{"formula": "amorphous HfO2 with 6.7 OH per nm², carrying the product of Ru(tmm)(CO)3 → Ru(tmm)(CO)2* + CO", "case": "H2 adsorbed, 1.19 nm² surface unit cell", "xc": "r2SCAN+rVV10", "remark": "one patch of a glass that a learned potential made", "harmonic ΔS of adsorption at 250 °C and 1 bar [J/(mol K)]": -77}